DFT results

We ran r2SCANh on triclinic Cu15B16Se31OH [P1] and found that its density is 5.56 g/cm³.
When triclinic WO3 (ion: Cu, by: interstitial, directions: 1) is calculated with a search for hops corrected in HSE06 (with a learned potential, which alone relaxed some or all structures), the HSE06-calculated migration energy E_m of Cu_i along the easiest route is 0.65 eV.
We ran r2SCAN on the (211) tetragonal ZnAgTe2 surface [I-42d] and found that its surface energy is 0.24 J/m².
We ran r2SCAN on rhombohedral HfCaSr3O6 [R-3c] and found that its density is 5.75 g/cm³, its energy relative to the most stable decomposition products is 43 meV/atom and its atomization energy per atom is 6.09 eV/atom.
When MnSn [Pnma] is calculated with r2SCAN, the magnetization M is 0.00 μB/atom.
We ran r2SCAN on cubic Ni4Co4Mn4GeSi3 [P-43m] and found that its maximum local magnetic moment is 3.59 μB, its J_s is 1.49 T, its magnitude of the spin polarization at the Fermi level is 1 % and its FM stabilisation energy against the most favourable competing order is 70 meV per magnetic atom.
When the (010) monoclinic Al5As3Se3 surface [Cm] is calculated with r2SCAN+rVV10, the surface energy is 0.74 J/m².
We ran PBEsol on CrB-type TaB and found that its modulus of rigidity is 227 GPa and its modulus of elasticity in tension is 544 GPa.
We ran r2SCAN on orthorhombic Ga2Pt4Ru [Ibam] and found that its atomic volume is 15.0 Å^3/atom.
When tetragonal RuHf31O64 [P-42m] is calculated with r2SCAN, the density is 10.44 g/cm³, the energy relative to the most stable decomposition products is 64 meV/atom and the atomization energy per atom is 7.67 eV/atom.
When tetragonal WScN3 [I4/m] is calculated with r2SCAN, the formation energy is -1.03 eV/atom.
We ran r2SCAN on PrNi2As2 [P4/nmm] (remark: 4f moments left out) and found that its magnetization M is 0.00 μB/atom.
We ran HSE06+D3 on trigonal B17PN18 [P3m1] and found that its atomic volume is 10.0 Å^3/atom.
When 3R-CuLaO2 is calculated with r2SCAN, the bulk modulus B_0 is 108 GPa. In experiments on it, the bulk modulus is 154 GPa (delafossite, rhombohedral, powder, high-pressure XRD).
We ran r2SCAN+U on rhombohedral Ni3MgBaO8 [R-3m] and found that its atomic volume is 13.6 Å^3/atom.
We ran r2SCAN on tetragonal Bi2W2V3 [I4/mmm] and found that its maximum local magnetic moment is 0.96 μB, its J_s is 0.00 T, its magnitude of the spin polarization at the Fermi level is 0.00 % and its FM stabilisation energy against the most favourable competing order is -21 meV per magnetic atom.
We ran r2SCAN on rhombohedral S3O9 [R3m] and found that its formation energy is -1.10 eV/atom. As measured, SO3 (phase not stated) has a formation enthalpy of -454.51 kJ/mol (298.15 K).
When rhombohedral Sc2S3 [R-3m] is calculated with r2SCAN+D4, the modulus of rigidity is 22 GPa and the modulus of elasticity in tension is 56 GPa.
We ran r2SCAN on the (001) monoclinic Hf4CaN6 surface [P2/m] and found that its E_vac − E_VBM is 1.82 eV.
We ran r2SCAN on the (210) orthorhombic AlGaMg surface [Pnma] and found that its surface energy is 0.71 J/m².
We ran the study of adsorption in BEEF-vdW (on RPBE's structures) on the (001) surface of Ni9SiTe2 [P4mm] (slab: large) and found that its BEEF-vdW ensemble spread of the H* binding energy is 0.09 eV, its BEEF-vdW ensemble standard deviation of the CO adsorption energy is 0.04 eV and its BEEF-vdW error estimate for the adsorption energy of H relative to that of CO is 0.09 eV.
When trigonal Zr3Li2N4 [P3m1] is calculated with PBEsol, the calculated electronic band gap is 0.00 eV.
We ran r2SCAN on Hf2CuBeAl2 [C2/m] and found that its RMS Fermi velocity v_F,rms is 4.30 10⁵ m/s, its plasma frequency ω_p along a is 4.23 eV, its plasma energy along the b direction is 4.28 eV and its ω_p,c is 4.05 eV.
We ran r2SCAN on hexagonal Al3GaZr2 [P6_3/mmc] and found that its formation energy is -0.60 eV/atom.